DFT results

r²SCAN predicts that trigonal Nd2EuVSe6 (#164) (remark: 4f moments left out; the magnetic order is undecided) has a largest atomic moment of 6.85 μB, a magnetisation of 0.40 T, a size of the spin polarisation at Fermi level of 79 % and a lead of parallel spins over the best other order of 0.0 meV per magnetic atom. r²SCAN gives Y2Sc3Ni3 (P21/c) (remark: the magnetic order is undecided) a largest atomic moment of 0.10 μB, a magnetisation of 0.04 T, a size of the spin polarisation at Fermi level of 10 % and a lead of parallel spins over the best other order of 3 meV per magnetic atom. r²SCAN predicts that Co4Ni3B3 (P63mc) (remark: the magnetic order is undecided) has a largest atomic moment of 1.36 μB, a magnetisation of 0.00 T, a size of the spin polarisation at Fermi level of 0.00 % and a lead of parallel spins over the best other order of -1 meV per magnetic atom. r2SCAN+U gives NiFeHfO5 (Pc) a largest atomic moment of 3.86 μB, a magnetisation of 0.00 T and a lead of parallel spins over the best other order of -108 meV per magnetic atom.